Calculated properties

wurtzite zinc oxide, S-Ag pair (S_{O}–Ag_{Zn}), charge 0, spin 1/2, about C3v symmetry, nucleus: O with 4 Zn at 1.96 to 1.98 Å, 5.41 Å from the atom with the most spin, mean of 3 alike
functional: hybrid DFT (HSE06)
p-projected spin magnetization within the atom's PAW sphere: 0.012 electrons